First-principles data

[HSE06] zinc blende SiGe, biaxial ε_∥ = +1.2%, (110) plane: theoretical energy gap = 1.08 eV; vs measured: Si0.5Ge0.5 (alloy, amorphous): optical gap 1.45 eV (film, hydrogenated a-Si,Ge:H, about 50 at.% Ge, glow discharge, Tauc plot)
[HISS] aluminium phosphate (P21, #4): lowest optical-branch frequency at the BZ center (negative for an imaginary mode) = 28.15 cm^-1
[M11-L] TiRuSi (P-62m, #189): average DOS within approximately ±0.2 eV of the Fermi level = 0.645 states/eV per atom
[MACE-MPA-0 (machine-learned potential)] HfZr2SnO8 (P-42m, #111): G_H = 42.24 GPa, isotropic Young's modulus in the Voigt–Reuss–Hill (VRH) scheme = 119.1 GPa, elastic modulus C11 = 314.3 GPa, elastic modulus C12 = 177.2 GPa, elastic modulus C13 = 147.6 GPa, elastic modulus C33 = 409.8 GPa
[PBEsol] chalcopyrite CdGeP2 (I-42d) (remark: without LO-TO splitting): maximum zone-center phonon frequency (no LO-TO splitting) = 378 cm^-1
[r²SCAN] GaAl2PAs2 (P3m1, #156), biaxial ε_∥ = +2.4%, (0001) plane: strain perpendicular to the (0001) plane = -1.097 %
[r²SCAN+rVV10] Mn3Co4Pb (I4/mmm): average DOS within approximately ±0.2 eV of the Fermi level = 0.826 states/eV per atom, DOS spin polarization near E_F = 38.23 %, largest on-site spin moment = 3.574 μ_B
[MACE-MPA-0 (machine-learned potential)] CaYPd4In2 (P-6m2, #187): G_H = 28.44 GPa, isotropic Young's modulus in the Voigt–Reuss–Hill (VRH) scheme = 73.54 GPa, elastic modulus C11 = 118.1 GPa, elastic modulus C12 = 52.74 GPa, elastic modulus C13 = 35.28 GPa, elastic modulus C33 = 72.26 GPa